Relaxed structures from a DFT study of B at the Σ5 (210)[001] symmetric tilt grain boundary in fcc Au

They can include metastable forms and reference structures, such as a clean host or a free molecule. Learned potentials proposed many of the starting structures, and made any amorphous part.

A slab (Au116), relaxed in r2SCAN with the first 14 atoms held:
116
Lattice="8.249 0 0 0 9.2226 0 0 0 39.73" pbc="T T F"
Au 5.315 1.647 18.042
Au 1.077 1.665 17.986
Au 7.352 6.333 17.99
Au 7.306 3.704 18.808
Au 3.163 5.833 18.756
Au 1.633 8.233 18.85
Au 4.664 8.226 18.871
Au 1.645 3.607 19.847
Au 4.696 3.619 19.857
Au 7.263 8.276 19.896
Au 3.159 1.224 19.983
Au 7.235 1.705 20.655
Au 1.012 6.257 20.672
Au 5.258 6.273 20.717
Au 1.137 0.766 6.456
Au 3.118 2.584 7.163
Au 7.409 2.586 7.179
Au 1.135 7.243 7.162
Au 1.142 4.516 7.821
Au 3.285 8.936 7.821
Au 7.237 8.934 7.815
Au 5.263 4.249 7.87
Au 5.26 1.517 8.637
Au 3.326 6.197 8.558
Au 7.199 6.194 8.553
Au 1.143 1.759 9.034
Au 5.264 8.05 9.569
Au 3.207 3.615 9.796
Au 7.32 3.616 9.808
Au 1.135 8.184 9.794
Au 3.27 0.793 10.637
Au 7.252 0.794 10.629
Au 5.263 5.429 10.608
Au 1.137 5.46 10.641
Au 3.221 7.241 11.498
Au 7.301 7.247 11.51
Au 5.254 2.653 11.572
Au 1.146 2.688 11.651
Au 5.262 9.084 12.444
Au 3.216 4.519 12.525
Au 7.304 4.526 12.524
Au 1.127 9.117 12.459
Au 3.208 1.734 13.437
Au 7.306 1.751 13.397
Au 5.259 6.345 13.429
Au 1.131 6.353 13.423
Au 3.2 8.161 14.256
Au 7.314 8.16 14.312
Au 1.144 3.608 14.37
Au 5.253 3.595 14.383
Au 1.075 0.818 15.18
Au 5.31 0.809 15.209
Au 7.313 5.417 15.286
Au 3.201 5.482 15.329
Au 7.309 2.653 16.186
Au 3.213 2.753 16.226
Au 1.169 7.263 16.215
Au 5.228 7.268 16.242
Au 3.182 0.038 16.842
Au 7.32 9.056 17.132
Au 1.223 4.526 17.155
Au 5.159 4.562 17.186
Au 1.153 9.147 21.53
Au 7.26 4.434 21.583
Au 5.12 9.132 21.56
Au 3.145 4.647 21.865
Au 1.094 2.649 22.456
Au 5.17 2.648 22.479
Au 7.272 7.254 22.537
Au 3.121 7.361 22.5
Au 3.131 0.877 23.342
Au 7.267 0.812 23.381
Au 1.025 5.429 23.505
Au 5.256 5.435 23.521
Au 5.195 8.205 24.349
Au 3.137 3.567 24.448
Au 7.266 3.556 24.385
Au 1.08 8.209 24.351
Au 1.088 1.737 25.252
Au 5.193 1.738 25.255
Au 3.139 6.35 25.292
Au 7.27 6.355 25.35
Au 7.263 9.139 26.14
Au 3.143 9.128 26.175
Au 1.068 4.502 26.265
Au 5.22 4.502 26.268
Au 7.271 2.666 27.136
Au 1.105 7.274 27.13
Au 5.184 7.276 27.13
Au 3.145 2.674 27.176
Au 1.086 0.854 28.012
Au 5.208 0.852 28.009
Au 3.148 5.376 28.098
Au 7.27 5.372 28.158
Au 7.271 8.175 28.878
Au 3.145 8.186 28.997
Au 1.097 3.592 29.092
Au 5.199 3.591 29.095
Au 1.1 6.334 29.846
Au 5.19 6.334 29.847
Au 3.148 1.802 29.9
Au 7.273 1.82 29.877
Au 1.025 9.097 30.626
Au 5.268 9.098 30.624
Au 7.27 4.463 31.244
Au 1.792 4.393 31.82
Au 4.501 4.397 31.833
Au 3.146 6.889 31.923
Au 0.406 2.133 32.39
Au 5.883 2.132 32.387
Au 0.388 6.666 32.546
Au 5.904 6.666 32.547
Au 3.144 2.132 32.721
Au 7.269 9.017 32.835
Au 1.783 8.999 33.263
Au 4.504 8.999 33.26
